At the r2SCAN+rVV10//rev-vdW-DF2 level, CH2N(C)CH2(ads) → CH2NC(ads) + CH2(ads) on δ-Ni2Si(100) with Ni termination, axes b < a < c (remark: the same calculation in rev-vdW-DF2 missed its lab check) shows an activation barrier from the adsorbed reactant of 1.25 eV. According to r²SCAN, a Zn atom (bonded to 4 O; 3.64 Å from the defect) at an O vacancy (charge 0; the missing O was bonded to 2 In and 2 Ga; nearest metals Ga at 1.5 Å, Ga at 1.9 Å, In at 2.4 Å, In at 2.5 Å and Zn at 3.5 Å) in a-InGaZnO (In:Ga:Zn = 4:2:3) (remark: not checked against measurements; a learned potential made the glass; it may ionize in a larger cell; with the core hole its sign may differ) has an initial-state Zn 1s binding-energy shift (relative to its element's mean in the defect-free film) of 0.28 eV and an initial-state Zn 1s binding-energy shift (relative to the same atom without the defect) of -0.07 eV. At the ωB97M-V//ωB97X-D3(BJ) level, loss of O⁻ from gaseous GaOF⁻ to give GaF (remark: not checked against measurements) shows a dissociation energy at 0 K of 2.92 eV. According to RPBE on PBEsol geometries, Ge on Ta's site at the 1/2⟨111⟩ screw dislocation in Ta (Im-3m) (Burgers vector 1/2⟨111⟩, line along ⟨111⟩, one defect per 8.5 Å of line) (remark: the same calculation in r2SCAN missed its lab check) has a binding energy to the dislocation (positive if they attract) of 0.44 eV. At the r²SCAN level, an O atom (bonded to 1 In, 1 Ga and 1 Zn; 1.66 Å from the defect) at interstitial H (charge -1; as a hydroxyl; nearest metals Ga at 2.5 Å, Zn at 2.5 Å, In at 2.6 Å, In at 2.6 Å and Zn at 3.3 Å) in amorphous InGaZnO4 (cooled at 3 K/ps) (remark: such values missed their lab check; a learned potential made the glass; it may ionize in a larger cell; metals trap two of the electrons, and in HSE06 such forms are almost never as stable as charge +1) shows a quadrupole coupling C_Q of ¹⁷O of 4.53 MHz and a field-gradient asymmetry η of 0.34. According to r2SCAN+rVV10, PMe3 adsorbed on bare Cu(111) (molecular adsorption, coverage 1.14 nm⁻²) has a shortest bond from adsorbate P to surface Cu of 2.23 Å and a largest change in P-C bond length on adsorption of -0.017 Å. According to rev-vdW-DF2, the band of the Si-N stretch of NH2 bonded to Si (mixed with the motion of the slab's own bonds; rock of NH2 bonded to Si; 2 modes per cell) at the reacting site before the step N-H* + HfCl4 → N-HfCl3* + HCl on (101) facet of SiO2 (α-cristobalite) terminated by NH2 at an areal density of 4.9 nm⁻² (slab model with a cell area of 1.6 nm²) (remark: one of several forms of this termination) has a mean length of the stretching bonds of 1.719 Å. At the HSE06 + Boltzmann transport with a constant mean free path level, cubic Pt3Al (cell and coordinates from the r²SCAN meta-GGA) (remark: the same calculation in r2SCAN missed its lab check; the lattice has imaginary phonons at 295 K in one or more functionals) shows an apparent carrier density from the size of the mean Hall coefficient at 295 K of 3.19 ×10²² cm⁻³ and a Hall mobility at 295 K per nm of mean free path of 1.91 cm²/(V s). According to r2SCAN+rVV10, the etch step SF6(g) → 3 F (each on 1 W) + SF3 (near the surface, with no covalent bond to it), where the SF3 is held as a cation (SF6 breaking its S-F bond) on W(110) at zero adsorbate coverage (in-plane supercell area: 1.13 nm2) has a Bader charge of the reacting W atom at the transition state of 0.07 e, a Bader charge of the reacting S atom at the transition state of 3.67 e and a Bader charge of the reacting F atom at the transition state of -0.65 e. At the HSE06 (partly with r2SCAN force constants) + T-matrix and Boltzmann transport level, an As atom occupying a N lattice site in beta-Si3N4 (orientational average, charge state +2 on the 6h N site, relaxed to As_i–V_N-like geometry, electron-phonon scattering not included) (remark: the same calculation in r2SCAN missed its lab check on dopants that give free carriers; the defect's scattering is probably a little low; this method makes the pure crystal's conductivity far too high; a defect's relative effect may be much too large) shows a threshold defect concentration (lowering the lattice thermal conductivity at 300 K by 10%) of 1.9e+18 cm⁻³ and a threshold defect concentration (lowering the lattice thermal conductivity at 300 K by 50%) of 2.8e+19 cm⁻³. According to rev-vdW-DF2, NO(ads) on CoSi(100) with Co/Si termination (remark: this method missed its lab check) has an adsorption energy (negative if bound) of -2.54 eV and a formation energy (against NH3(g), H2O(g) and H2(g)) of 1.68 eV. At the PBEsol ΔSCF on r2SCAN+rVV10 geometries level, a C atom (bonded to 3 H and O) of intact adsorbed SiMe3(OMe) on adsorbate-free Mo (110) facet (coverage = 0.89/nm2) (remark: not checked against measurements) shows a core-level C 1s binding-energy shift (relative to C bonded to 3 H and O in gaseous SiMe3(OMe), after adding the adsorbate-free surface's work function) of -0.94 eV.